Computed values

DFT (LDA) gives Te4TiZr (P2/m) a density of states within about 0.4 eV of the Fermi energy of 0.446 states/eV per atom.